Calculated properties

Formula  Space group  Theory  Remark  Density of electronic states g(E) within roughly 0.2 eV on either side of the Fermi level [states/eV per atom]
CaCu  P63/mmc, #194  optPBE-vdW  doubtful  0.540